First-principles data

Formula	Symmetry	System	Functional	Result
Ga4 Hg1 Sb4 Te1	R3m, rhombohedral	temperature: 300	Boltzmann equation in PET-MAD, on a structure that the potential relaxed and DFT didn't	share of the lattice thermal conductivity that is tunnelling between modes at 300 K by the Boltzmann equation in a learned potential 2.27 %; share of the heat-carrying phonons' scattering that is by four-phonon collisions at 300 K by the Boltzmann equation in a learned potential 19.8 %; free path beyond which half of the heat is carried at 300 K by the Boltzmann equation in a learned potential 37.5 nm; lattice thermal conductivity along a at 300 K by the Boltzmann equation in a learned potential 5.36 W/(m K); lattice thermal conductivity along b at 300 K by the Boltzmann equation in a learned potential 5.36 W/(m K); lattice thermal conductivity along c at 300 K by the Boltzmann equation in a learned potential 2.01 W/(m K)
Ge1 H1 Ta1(10$\bar{1}$0) slab	P$\bar{6}$m2, hexagonal	-	r2SCAN meta-GGA	surface energy 2.0 J/m²